compound & symmetry & system & method & result & measured \\
\hline
β-SbO2 & C2/c & - & r2SCAN+rVV10 & density 6.72 g cm⁻³; decomposition energy ΔE$_d$ (compound minus competing phases) -92 meV per atom; cohesive energy 4.40 eV/atom & SbO2 (orthorhombic, Pna21): density 6.64 g/cm³ (298 K); SbO2 (phase not stated): cohesive energy 4.1853 eV per atom (0 K) \\
Rb7Ce4GdS12 & P2/m & - & r2SCANh & density 3.92 g cm⁻³; decomposition energy ΔE$_d$ (compound minus competing phases) 40 meV per atom & - \\
Ca2Au2O7 & Imma & - & DFT (r2SCAN) & density 7.13 g cm⁻³; decomposition energy ΔE$_d$ (compound minus competing phases) 147 meV per atom; cohesive energy 4.04 eV/atom & - \\
Ti$_3$CuC$_2$ MAX phase & - & NSP calculation & DFT (r2SCAN) & density 5.32 g cm⁻³; cohesive energy 6.19 eV/atom & - \\
Ba1 Cd1 O2 & No. 152 & - & r2SCAN+U & density 5.97 g cm⁻³; decomposition energy ΔE$_d$ (compound minus competing phases) 65 meV per atom & - \\
Ca5 Ge3 Lu1 & No. 44 & - & DFT-PBEsol & density 3.81 g cm⁻³; density of states at the Fermi energy 0.50 per eV per atom & - \\
La9Rh2Te7 & Immm & - & r2SCAN+rVV10 & density 6.66 g cm⁻³; decomposition energy ΔE$_d$ (compound minus competing phases) 37 meV per atom; cohesive energy 5.30 eV/atom; density of states at the Fermi energy 0.68 per eV per atom & - \\
Ge2 Mo1 O6 & No. 15 & - & r2SCAN+U & density 4.70 g cm⁻³; decomposition energy ΔE$_d$ (compound minus competing phases) 109 meV per atom & - \\
Cs2 Mn1 Se2 & No. 49 & - & r2SCAN+rVV10 & density 3.78 g cm⁻³; decomposition energy ΔE$_d$ (compound minus competing phases) 61 meV per atom; cohesive energy 3.34 eV/atom & - \\
Au2In3 & P63/mmc & - & DFT (r2SCAN) & density 10.59 g cm⁻³; decomposition energy ΔE$_d$ (compound minus competing phases) 2 meV per atom; cohesive energy 3.11 eV/atom; density of states at the Fermi energy 0.36 per eV per atom & - \\
BaBAsO5 & P3121 & - & DFT (r2SCAN) & density 4.57 g cm⁻³; decomposition energy ΔE$_d$ (compound minus competing phases) -22 meV per atom; cohesive energy 5.56 eV/atom & - \\
Pb1 S2 Sr1 & No. 166 & - & r2SCAN+rVV10 & density 5.54 g cm⁻³; decomposition energy ΔE$_d$ (compound minus competing phases) 25 meV per atom; cohesive energy 4.37 eV/atom & - \\